{"compound": "GdNbO4", "space_group": "C2/c", "system": "Cu substituting for Nb, 1 in 4", "method": "GGA-PBEsol", "total spin moment per cell [μB]": 26, "max. atomic spin moment ms [μB]": 6.846}
{"compound": "Al₂BAs₃", "space_group": "I4̄m2, #119", "method": "N12-SX", "calculated lowest direct bandgap [eV]": 1.665}
{"compound": "HfTaSe2Te2", "space_group": "Cm", "system": "sheet, 2 layers", "method": "HSE06+D3(BJ)", "calculated bandgap energy [eV]": 0.00}
{"compound": "HfSn2S6", "space_group": "P-3m1", "system": "As substituting for S (site 1 of 3), 1 in 24", "method": "rev-vdW-DF2", "remark": "doubtful: the moment doesn't fit the electron count, so bands are partly filled on this k-mesh", "calculated width of the largest electronic gap close to EF [eV]": 0.428, "calculated energy separation between the highest filled and lowest empty states [eV]": 0.000}
{"compound": "RhIr₂Cr", "space_group": "I4/mmm, #139", "method": "OFR2", "density of states within about 0.2 eV of the Fermi energy [states/eV per atom]": 0.940, "Fermi velocity averaged over the Fermi surface [10⁵ m/s]": 4.549, "spin polarization near EF [%]": 14.65, "max. atomic spin moment ms [μB]": 1.615}
{"compound": "InAl2N3", "space_group": "Cc", "system": "(010) surface, 4.9 Å film", "method": "HSE", "electron affinity (EA) [eV]": 3.51}
{"compound": "Ag₃NiHf₂", "space_group": "P4mm, #99", "system": "(110) face, 9.7 Å thin film", "method": "HSE", "density of states within about 0.2 eV of the Fermi energy [states/eV per atom]": 0.370, "spin polarization near EF [%]": -6.99, "max. atomic spin moment ms [μB]": 0.174}
{"compound": "NbHf₂Ge", "space_group": "P4/mmm, #123", "system": "(110) face, 9.8 Å thin film", "method": "GGA-PBEsol", "surface formation energy [J/m2]": 1.86}
{"compound": "Cu2SiS3", "space_group": "Cm", "system": "Cl substituting for S (next to 3 Cu and 1 Si), 1 in 18", "method": "GGA-PBEsol", "remark": "doubtful", "calculated width of the largest electronic gap close to EF [eV]": 0.417, "experiment": "undoped Cu2SiS3 (phase not stated): band gap 2.56 eV"}
{"compound": "Al₂Ga₂Rh₃", "space_group": "R3̄m, #166", "method": "PET-OMat-S (machine-learned potential)", "C44 [GPa]": 34.38, "isotropic Poisson ratio (VRH)": 0.346, "vL (polycrystal) [km s⁻¹]": 5.225, "shear sound speed (polycrystalline) [km s⁻¹]": 2.538, "Debye temperature ΘD from the average sound velocity [K]": 343.3}
{"compound": "TiSi7C8", "space_group": "Cm", "system": "N substituting for C (site 6 of 8), 1 in 16", "method": "GGA-PBEsol", "remark": "doubtful: the moment doesn't fit the electron count, so bands are partly filled on this k-mesh", "total spin moment per cell [μB]": 0.812, "max. atomic spin moment ms [μB]": 0.214}
{"compound": "RbClF", "space_group": "I4/mmm, #139", "method": "vdW-DF-cx", "calculated lowest direct bandgap [eV]": 2.812}
{"compound": "Pb3Sn2SSe4", "space_group": "I4/mmm", "system": "(100) surface, 8.5 Å film", "method": "r²SCAN", "electron affinity (EA) [eV]": 3.50}
{"compound": "B4 MgSe", "system": "Sb substituting for Se (Sb_{Se}), on 1 of 24 sublattice sites", "method": "AM05", "remark": "doubtful: it includes the strain energy of another functional's geometry", "substitutional energy [eV]": 3.49}
{"compound": "GaInZn₂Sr", "space_group": "I4mm, #107", "system": "neutral missing Zn atom (V_{Zn}), pure-element reservoirs, 25-atom supercell", "method": "r²SCAN", "E_f [eV]": 0.94}
{"compound": "La2Au3Ag", "space_group": "Fmmm", "system": "Cd substituting for Au (site 1 of 2), 1 in 18", "method": "HSE", "density of states within about 0.4 eV of the Fermi energy [states/eV per atom]": 0.607}